Calculated properties

At the HSE06-D3(BJ)//r2SCAN+rVV10 level, the reaction La* + DME(g) → La(DME)* (DME = 1,2-dimethoxyethane) at a top La atom (originally bonded to 8 Cl) on (10-10) LaCl3 (1.96 nm² slab cell) (remark: not checked against measurements) shows a ligand-uptake reaction energy of -1.27 eV.
At the ωB97X-D3(BJ) level, gaseous Sc(acac)2Cl (acac: acetylacetonate) shows a μ of 4.97 D.
At the HSE06 on r2SCAN geometries level, an O atom (bonded to 3 In; 3.84 Å from the defect) at an O vacancy (charge 0; the missing O was bonded to 4 In; nearest metals In at 1.7 Å, In at 2.0 Å, In at 2.3 Å, In at 2.7 Å and In at 3.4 Å) in non-crystalline In2O3 (remark: such values missed their lab check; a learned potential made the glass) shows an oxygen-17 quadrupolar coupling C_Q of 5.54 MHz.
According to RPBE//rev-vdW-DF2, NH3* + F* → NH2* + HF* on Ir(211) (12.8 F/nm² precoverage) (slab cell with a surface area of 1.09 nm²) (remark: the layer rearranges into a higher form than its reference, and a lower one may exist) has an E_TS − E_IS, with the reactants adsorbed separately as the initial state of 1.68 eV.
According to rev-vdW-DF2, SiH3 adsorbed on Si-terminated IrSi(011) (axes b < a < c) precovered with 4.4 PF3 per nm² (slab cell with a surface area of 1.57 nm²) (remark: this method missed its lab check on clean surfaces; an adsorbed state may be short-lived) has a formation energy relative to SiH4(g) and H2(g) of -0.54 eV and a ΔE_ads relative to the clean surface (positive = weaker adsorption) of 0.89 eV.
According to r2SCAN+rVV10, the reaction Ga-O + NH3 → Ga-NH2 + H-O of one molecule with one Ga-O bond in glassy Ga2O3 (at one 1.79 Å bond picked for a low transition state and for a low product, with the attacked Ga bonded to 4 O, and the leaving O to 2 Ga at an angle of 103° to the bond, at the transition state) (remark: a learned potential made the glass; other bonds change too; the attacked bond doesn't fully break) has a distance between the attacked Ga and the leaving O of 3.24 Å, an interatomic distance from the attacked Ga center to the N of the reacting molecule of 1.89 Å, a separation of the migrating hydrogen from the molecule-derived nitrogen of 2.52 Å and a separation between the departing oxygen and the hydrogen being transferred of 0.97 Å.
According to ωB97X-D3(BJ), the gas-phase protolysis Ru(MeCp)2 + N2H4 → Ru(NH2NH)(MeCp) + MeCpH (MeCpH: 1-methylcyclopentadiene) has a length of the newly formed Ru–N bond in the first product of 1.89 Å, a Mayer bond order (MBO) of the newly formed Ru–N bond in the first product of 1.03, a partial atomic charge (Hirshfeld) on Ru in product 1 of 0.26 e, a r(H–C) for the bond formed in the second product of 1.11 Å and a Mayer bond order of the second product's new hydrogen–carbon bond of 0.92.
According to DFT-r2SCAN, a vacancy–S defect pair (V_Si–S_O) in low quartz (silica) (charge 0, C1 symmetry, local vibrational mode: the 2nd highest of 2, mostly of atoms other than the defect's S, in a phonon gap) (remark: its lab check passed, but had no case like this; the defect's name may not fit its relaxed structure) has a harmonic isotope shift for ³²S → ³⁴S at the S atom of the defect of -1.6 1/cm.
According to r2SCAN+rVV10, the etch reaction LiF(s) + CH3SH(g) → Li(SCH3)(g) + HF(g) of bulk LiF (Fm-3m) has a ΔE_overall per atom removed of 3.81 eV.
At the LDA on r2SCAN+rVV10 geometries level, a substrate-free Hf0.5Zr0.5O2 film with a thickness of 6 cation layers, cut parallel to the (100) plane of the polar Pca21 crystal (polarization ∥ c, Hf and Zr in alternate planes, 1 replacement(s) of 3 O by 2 N on every face per 26 Å² cell) (remark: not checked against measurements; the bare film is only metastable) shows a formation energy from the clean slab per 2 N substituted for 3 O (NH3 consumed, H2O released, negative if exothermic) of 5.137 eV.
At the DFT-HSE06 level, the Sn-for-Si substitution in the near-interface region of SiO2 on polar-oriented 4H-SiC (1.2 Å into the amorphous SiO2 from interface 2, the C face, (000-1), of 4H-SiC against SiO2, at a site bonded to 1 C + 3 O) (remark: one site in one model; its depth differs with its charge) shows a net spin magnetic moment in charge state -1 of 1 μ_B, a length of the shortest bond formed by the Sn atom, with O, charge state -1 of 2.013 Å, an atomic charge of Sn in the intrinsic atomic orbital basis, charge state -1 of 0.95 e and a largest local magnetic moment by Hirshfeld analysis, on C, charge state -1 of 0.59 μ_B.
According to G₀W₀@r2SCAN + r2SCAN+rVV10 relaxation energies, La on Al's site in Al4Sb3As (P-43m) (an ordered alloy) (remark: not converged with the cell's size; spin-orbit coupling matters here, and is left out; less sure for a partly filled d or f shell; a charge may not be stable; not checked against measurements) has a (+/0) level relative to the valence band maximum of -0.04 eV.
According to DFT-r2SCAN, an In atom (neighbours O at 2.08, 2.16, 2.21, 2.25, 2.25 and 2.35 Å; nearest metal Ga at 3.09 Å; 4.0 Å from the defect) at an O vacancy with one H 2.1 Å away (charge 0; as H on metal; the missing O was bonded to 2 In and 1 Zn; the metals nearest to the vacant site are In at 2.1 Å, In at 2.1 Å, Zn at 2.4 Å, Zn at 3.6 Å and Zn at 3.6 Å) in InGaZnO4 in a low-density amorphous state at 5.53 g/cm³ (remark: a learned potential made the glass; the structure isn't a minimum in HSE06; it may ionize in a larger cell; this form is never the stable one in HSE06) has a s contribution to the local spin moment in the PAW sphere of 0.002 electrons, a p-orbital spin population in the atom's PAW sphere of -0.001 electrons and a spin-up minus spin-down d occupation in the atom's PAW sphere of 0.000 electrons.
According to HSE06 on r2SCAN geometries, an In atom (bonded to 6 O; 2.68 Å from the defect) at interstitial H (charge -1; as a hydroxyl; nearest metals In at 2.6 Å, In at 2.6 Å, In at 2.7 Å, In at 2.7 Å and In at 3.1 Å) in amorphous In-Ga oxide (In:Ga = 3:1) (remark: such values missed their lab check, which had only other elements; a learned potential made the glass; metals trap two of the electrons, and in HSE06 such forms are almost never as stable as charge +1; includes a lasting rearrangement of the glass) has a ¹¹⁵In quadrupole coupling C_Q (eQV_zz/h) of 223 MHz.
According to RPBE on r2SCAN geometries, Ti diffusion by exchange with a vacancy in Mo3Al (#223) (substitutional on the Mo site, paired with V_Mo) (remark: the same calculation in r2SCAN missed its lab check; an upper bound) has a diffusion activation energy at constant vacancy concentration of 3.19 eV.
According to DFT-r2SCAN, a H–vacancy defect pair (H_i–V_As) in aluminum arsenide (AlAs) (charge -1, Cs symmetry, local vibrational mode: the 4th highest of 5, mostly of atoms other than the defect's H, in a phonon gap) has a squared amplitude of the normalised mass-weighted eigenvector on one Al atom at a distance of 1.64 Å from the defect H of 0.47, a squared amplitude of the normalised mass-weighted eigenvector on one Al atom at a distance of 1.87 Å from the defect H of 0.12, a fraction of the mode's kinetic energy on a nearby Al atom of 0.06 and a kinetic energy distribution (KED) fraction for the H atom in the defect of 0.04.